1. P21/c HfO₂ with 6.25% of the cations replaced by Si, epitaxial constraint: polar phase (111), biaxial strain 0%, orientation of lowest energy for this phase, 1 SQS, Hf₃₀Si₂O₆₄: r²SCAN+rVV10 (remark: not checked against measurements; the monoclinic phase is strongly distorted) shortest edge of the pseudocubic cell 5.015 Å, middle edge of the pseudocubic cell 5.151 Å, longest edge of the pseudocubic cell 5.388 Å
2. amorphous InGaZnO₄, O atom (bonded to 1 In and 3 Zn; 3.17 Å from the defect) at an O vacancy (charge +2; the missing O was bonded to 2 Ga and 1 Zn; nearest metals Ga at 2.3 Å, Zn at 2.4 Å, Ga at 2.4 Å, Ga at 3.1 Å and In at 3.5 Å): r2SCAN (remark: not checked against measurements; a learned potential made the glass; without the cell's charged background, about 0.2 eV higher per unit of positive charge; with the core hole its sign may differ) initial-state O 1s binding-energy shift (relative to its element's mean in the defect-free film) 0.66 eV, initial-state O 1s binding-energy shift (relative to the same atom without the defect) 0.33 eV
3. gas-phase dissociation TeEtCl⁻ → TeEt + Cl⁻: ωB97M-V//ωB97X-D3(BJ) (remark: not checked against measurements) dissociation energy at 0 K 0.57 eV
4. gaseous BMe(NMe2)2, name: bis(dimethylamino)(methyl)borane: ωB97M-V without VV10//ωB97X-D3(BJ) (remark: not checked against measurements) mean static electronic polarizability 14.5 Å³
5. COS adsorbate on a hydroxylated monoclinic HfO₂(1̄11) surface with terminal and bridging OH coverages of 2.3 and 2.3 per nm², respectively, coverage 0.76 per nm², reacted: CHSO2 (with OH from the surface, on Hf): ωB97M-V//r²SCAN+rVV10 (remark: not checked against measurements; other products may be lower) reactive adsorption energy from the gas (negative if exothermic) -0.89 eV
6. AlCl* on Al/Ni-terminated NiAl(110): RPBE//rev-vdW-DF2 (remark: the same calculation in rev-vdW-DF2 missed its lab check on binding energies) harmonic free energy of adsorption at 10 Pa (200 °C) -0.84 eV, harmonic free energy of adsorption at 10 Pa (300 °C) -0.60 eV, harmonic free energy of adsorption at 10 Pa (400 °C) -0.37 eV
7. Al (space group Fm3̄m), free-standing (111) slab, 2.3 nm thick,, 10-monolayer film, J ∥ [101̄], 300 K: PBEsol on rescaled r²SCAN geometries (remark: not checked against measurements) ballistic conductance per width 34.3 G₀/nm, ballistic conductance per cross-sectional area 1.15 ×10¹⁵ S/m², ratio to the bulk's ballistic conductance per area 0.787, ratio to the bulk's conductivity (at the same constant relaxation time) 0.656
8. Cl-covered Si(001)-2×1, reaction GeH4(g) + Cl* → GeH3* + HCl(g) (exchange with a surface group; the two bonds swap partners) at a surface Ge atom next to Ge, periodic surface cell, 2.36 nm²: RPBE//r²SCAN+rVV10 (remark: not checked against measurements; includes a rearrangement after desorption) overall barrier (largest rise from any state to a later one, desorption included) 2.24 eV